At the WC level, a two-dimensional crystal of TaMoS4 shows a density of states N(E) averaged over approximately EF ± 0.2 eV of 0.433 states/eV per atom.
At the LDA level, CuCdGaO3 in P3m1 (at 12 GPa) (remark: doubtful: the average over energy may be far from the value at the Fermi level itself, and can even change the other way) shows a density of states N(E) averaged over approximately EF ± 0.2 eV of 0.628 states/eV per atom.